r2SCAN+rVV10 predicts that the band of the Si-H stretch of SiH2 bonded to Cl and Si (2 modes per cell) at the reacting site before the step SiH2Cl* → SiH* + HCl(g) (at two bonded surface atoms (Si-SiH2Cl and Si-H)) on otherwise hydrogen-terminated Si(110) surface (computational cell 1.3 nm² in area) (remark: not checked against measurements; this method's intensities are noisy on Si and Ge, and weak ones by twofold or more) has an infrared band strength per cell for out-of-plane polarisation of 4.1 km/mol. PBEsol predicts that the band of the O-H stretch of weakly hydrogen-bonded OH bonded to Si (one mode per cell) at the reacting site after the step O-H* + GaMe3 → O-GaMe2* + CH4 on (101)-oriented alpha-cristobalite SiO₂ with 4.9 Q3 Si-OH surface sites per nm² (computational cell 1.6 nm² in area) (remark: not checked against measurements; the product may have lower forms) has an infrared band strength per cell for out-of-plane polarisation of 3.0 km/mol.